Computed values

freestanding ZrO₂ membrane with (100) faces and 12 cation layers, derived from the monoclinic P21/c polymorph, pristine surface; r2SCAN+rVV10 (remark: not checked against measurements); surface stress along the cell's 5.23 Å edge (positive if tensile) 0.66 N/m; surface stress perpendicular to the cell's 5.23 Å edge (positive if tensile) -0.63 N/m; magnitude of the shear surface stress along the cell's 5.23 Å edge 0.00 N/m